{"formula": "nickel oxide (NiO)", "sg": "P3m1", "experimental value": "NiO (rock salt, Fm-3m): ordered moment = 1.8 μB (for Ni, approximate)", "xc": "PBEsol+SOC", "density of states within about 0.2 eV of the Fermi level [states/eV per atom]": 0.966, "largest spin moment on one atom [μB]": 1.408, "largest orbital moment on one atom, in size [μB]": 0.115}
{"formula": "W2RhAl", "sg": "I4/mmm", "xc": "PBEsol", "resistivity times mean free path, ρλ (in the basal plane) [10⁻¹⁶ Ω m²]": 7.379, "resistivity times mean free path, ρλ (along c) [10⁻¹⁶ Ω m²]": 11.77}
{"formula": "ordered ZnGa0.5Al0.5", "sg": "C2/m", "case": "at a pressure of 4 GPa", "xc": "r2SCAN", "lowest optical phonon at the zone centre (negative if imaginary) [cm⁻¹]": 78.81}
{"formula": "SnCdS2", "sg": "P-3m1", "case": "on the lattice of SnHgS2", "xc": "HSE06", "calculated band gap [eV]": 0.00}
{"formula": "NiInSn", "sg": "Ima2", "case": "on the lattice of AgInSn", "xc": "r2SCAN", "remark": "without LO-TO splitting", "top optical phonon [cm⁻¹]": 110}
{"formula": "zinc-blende BP", "case": "+4.5% [110]/[001] shear strain", "experimental value": "unstrained BP (F-43m): band gap = 2.1 eV", "xc": "r²SCANh", "calculated band gap [eV]": 1.65}
{"formula": "SrAg2Al3", "sg": "P6/mmm", "xc": "HISS", "remark": "without LO-TO splitting", "top optical phonon [cm⁻¹]": 345}
{"formula": "lanthanum osmium silicide (LaOsSi3)", "sg": "I4mm", "xc": "SCAN+rVV10", "density of states within about 0.2 eV of the Fermi level [states/eV per atom]": 0.342}